a single Cu adatom on Al(111) under 3% of biaxial tension by r²SCAN+rVV10 → shortest distance to an Al atom at the transition state of the lowest-barrier hop 2.34 Å, saddle-point height over the outermost atom of the clean surface, lowest-energy hopping path 1.53 Å, Bader partial charge at the lowest-barrier hop's transition state -1.19 e, Hirshfeld spin moment (absolute value) of the diffusing adatom at the top of the lowest hopping barrier 0.00 μB